First-principles data

| Crystal | Space group | Functional | ΔH_mix relative to Ag2CdO4 (I41/a) and Au2CdO4 (I41/a) [meV atom⁻¹] |
|---|---|---|---|
| Ag3AuCd2O8 | P-1 | HSE06 hybrid DFT | -2.698 |